c-BN, hydrogen substituting for nitrogen, charge +2
functional: hybrid DFT (HSE06)
remark: from a small supercell, whose images affect the defect strongly
minimum hydrogen–boron separation r_min: 1.49 Å
interatomic distance r between H and its 2nd–4th closest B atoms: 1.87 Å

substrate-free ultrathin HfO2 film (polar orthorhombic Pmn21 parent phase, (101) orientation, 6 cation layers), indexed on a 3.4 × 5.1 × 3.8 Å cell, with 1 × (OH⁻ added on the positive face and H⁺ added on the negative face) per 26 Å² cell, faces named by its polarization as cut
functional: LDA on r2SCAN+rVV10 geometries
remark: not checked against measurements; the film left that phase as it relaxed, and what it became depends on the search
surface excess energy per unit area relative to the parent crystal and gaseous H2O at 0 K, averaged over both sides: 1.349 J/m2
total energy referenced to the bulk monoclinic (P21/c) crystal and isolated H2O molecules at T = 0 K: 467.7 meV per cation

amorphous Al2O3 with 7.2 OH per nm², tetrakis(dimethylamido)molybdenum adsorbed on a full inhibitor layer of aniline (bound by aniline + OH* → C6H6N* + H2O; 4.5 per nm²), 1.11 nm² cell
functional: optB88-vdW//r2SCAN+rVV10
remark: not checked against measurements; one patch of a glass that a learned potential made; the slab has a lower form
non-dissociative adsorption energy (negative if bound): -0.87 eV

t-HfO2 (P42/nmc) with 3.12% N on the anion sites and 1.56% compensating O vacancies (per O site), clamped to the polar phase's (001) plane at +2% biaxial strain, in its own lowest orientation, Hf32O61N2 cell
functional: DFT (LDA)
remark: not checked against measurements; the tetragonal cell is distorted, and is tetragonal only on average
short lattice constant of the pseudocubic cell: 4.973 Å
intermediate edge length of the pseudocubic cell: 5.079 Å
maximum pseudocubic lattice parameter: 5.282 Å